(Lu0.375Gd0.625)2O3 (Ia-3), configurationally random alloy / HSE06 hybrid DFT / calculated band gap 5.16 eV
Cd2ZnTe2Se (Cmc21), (110) surface, terminated by ZnSe over CdTe, from the bulk band edges / HSE06 hybrid DFT / ionization potential 5.80 eV
Ba2In5P5 (barium indium phosphide) (Pnma), Si_P defect, Wyck. 4c, x/a = 0.3, y/b = 0.25, z/c = 0.12 / r²SCAN+rVV10 with HSE06 band edges / (0/-1) acceptor level above the valence band 0.03 eV / (0/-1) acceptor level below the conduction band 0.83 eV
InSe3 (P1), self-trapped hole / r²SCAN+rVV10 / self-trapping energy 0.04 eV / trap level above the valence band edge 0.22 eV / energy cost of the lattice distortion 0.18 eV
La3CuGeS7 (P63), N_S defect, 6c site (0.11, 0.59, 0.73), most favorable growth conditions for this defect / r²SCAN with HSE06 band edges (remark: further charges may be stable) / formation energy ΔEf with the Fermi level at the center of the bandgap 2.24 eV
NbBe2 intermetallic (Fd-3m), (100) surface, terminated by 2 Be over Nb / r2SCAN meta-GGA / electron work function 4.33 eV
W2MoCoB3 (Cmcm), (130) surface, ending in 2 B over W2B / r2SCAN meta-GGA / directionally averaged tensile surface stress 4.6 N/m
beta-zinc oxalate, v_O defect, 4e site (0.36, 0.71, 0.64) / r²SCAN with HSE06 band edges (remark: further charges may be stable) / (+2/0) transition level above the valence band 1.98 eV / (+2/0) transition level below the conduction band 3.20 eV / (0/-1) acceptor level above the valence band 4.05 eV / (0/-1) acceptor level below the conduction band 1.13 eV / (-1/-2) double acceptor level above the valence band 4.46 eV / (-1/-2) double acceptor level below the conduction band 0.72 eV
CaBi6V4O20 (P-1), interstitial H / HSE06 hybrid DFT / (+1/0) donor level above the valence band 2.56 eV / (+1/0) donor level below the conduction band 1.42 eV
Ba4O3 (barium oxide) (R-3m), (01-12) surface, terminated by half a layer of O over Ba / r²SCAN+rVV10 / γ_surf 0.54 J m⁻²
MgSn2O3 (Pnma), (001) surface, ending in Sn over O / r2SCAN meta-GGA / out-of-plane displacement of outer tin atoms (positive away from the slab centre) -0.20 Å
Ca2SbF (Cmce), (001) surface, terminated by Sb over Ca / r²SCAN+rVV10 / γ_surf 0.89 J m⁻²